When rhombohedral Ru7V6 (R-3m, No. 166) ([0001] axis strained uniaxially by +0.75%) is calculated with r²SCAN, the N(E) within ~0.4 eV of E_F is 1.037 states/eV per atom, the strain energy E_s is 0.514 meV atom⁻¹ and the uniaxial stress (+ tensile, − compressive) is 2.197 GPa. We ran DFT-LDA on SrCa3Ir2Ag2N2 (Cmmm) and found that its N(E) within ~0.4 eV of E_F is 0.380 states/eV per atom.